## vapor-phase conversion of RhCl₃ and GeH₃ into RhCl₂ and GeH₃Cl by an abstraction mechanism
CCSD(T)//ωB97X-D3(BJ) results
remark: the same calculation in ωB97M-V missed its lab check on transition metals' reaction enthalpies; a ground state's spin is unsure; a large T1 diagnostic
ΔH_r(T = 298 K): -206.4 kJ/mol

## gas-phase addition Mo((CH3)3CN)2Cl2 + BCl3 → Mo(BCl2NC(CH3)3)((CH3)3CN)Cl3
r2SCAN-D4//ωB97X-D3(BJ) results
remark: not checked against measurements
ΔH_r(T = 298 K): -64.3 kJ/mol

## gas-phase reaction CF2C(OH)CHC(CF3)OH → CF3C(O)CHC(CF2)OH + H
PBE0-D3(BJ) results
remark: not checked against measurements
ΔH_r(T = 298 K): 274.4 kJ/mol
reaction entropy change, ΔS_r, at 298 K and 1 bar: 116 J/(mol K)

## gas-phase oxidative addition NbHCp2 + SiH2Cl2 → NbH(SiH2Cl)Cp2Cl
PBE0-D3(BJ)//ωB97X-D3(BJ) results
remark: the same calculation in ωB97M-V missed its lab check on transition metals' reaction enthalpies; an atom bridges the metal and another atom in the product
ΔH_r(T = 298 K): -137.9 kJ/mol